First-principles data

formula & case & method & remark & free energy of the third transition state (Ge-S bond breaking) with respect to the isolated reactants at 25 °C [kJ/mol] \\
\hline
aqueous cleavage of the Ge-S bond of Ge(OH)3-SGeH3 (a cluster model of sulfur-passivated germanium) by HF & 3 further explicit waters, etchant at 1 mol/L, associative path & ωB97M-V/SMD//B3LYP-D4 & this method missed its lab check; no saddle was found, so a constrained structure stands in for it & 56.0 \\